{"formula": "tetragonal Zr₁₁Ge₅O₃₂", "sg": "No. 81", "xc": "PBEsol", "density [g/cm3]": 6.04, "energy above the lowest-energy combination of other phases [meV/atom]": 14}
{"formula": "orthorhombic Sr₃Rh₃Zn", "sg": "No. 63", "xc": "r2SCAN+rVV10", "density [g/cm3]": 6.51, "energy above the lowest-energy combination of other phases [meV/atom]": -10, "cohesive energy of the solid [eV per atom]": 3.89, "D(EF) [per eV per atom]": 0.41}
{"formula": "tetragonal LiMgOF", "sg": "No. 129", "xc": "HSE06", "calculated minimum direct band gap [eV]": 7.15}
{"formula": "triclinic Cs₈Hf₂Zr₂Ti₁₁GeO₃₅Te", "sg": "No. 1", "xc": "r2SCAN", "density [g/cm3]": 4.36, "energy above the lowest-energy combination of other phases [meV/atom]": 44, "cohesive energy of the solid [eV per atom]": 6.14}
{"formula": "rhombohedral ThNH", "sg": "No. 166", "xc": "r2SCAN", "shear modulus μ [GPa]": 56, "elastic modulus [GPa]": 145}
{"formula": "orthorhombic Na₂SbAsO₆", "sg": "No. 74", "xc": "r2SCAN", "incompressibility [GPa]": 143}
{"formula": "hexagonal KCo₂Al₉", "sg": "No. 191", "xc": "r2SCAN", "shear modulus μ [GPa]": 61, "elastic modulus [GPa]": 147}
{"formula": "tetragonal LiBeGa₄As₅", "sg": "No. 82", "xc": "HSEsol", "magnetic moment [μB/atom]": 0.0}